Simulation summary

CaCdPH (R-3m, rhombohedral) by rev-vdW-DF2 => average electron effective mass 0.52 m_e
LiCu3TiS4 (P-43m, cubic) by HISS => calculated lowest direct bandgap 3.433 eV, directionally averaged hole effective mass (harmonic mean) 0.693 m_e, G_Hill 27.56 GPa, aggregate Young's modulus Y (VRH) 69.87 GPa, C11 96.42 GPa, C12 26.96 GPa
ZrNb2Mo3 (P4/mmm, tetragonal) by PBEsol => B_0 201 GPa
LiTlS (P3m1, trigonal) by r2SCAN => ΔH_f -0.89 eV atom⁻¹